Calculated properties

When interstitial Ni in Al4Sb3As (space group P-43m) (an ordered alloy) is calculated with r2SCAN+rVV10, the Bader charge of the Ni atom (defect charge +2) is 0.23 e, the Bader charge of the Ni atom (defect charge +1) is 0.09 e and the Bader charge of the Ni atom (defect charge 0) is -0.55 e.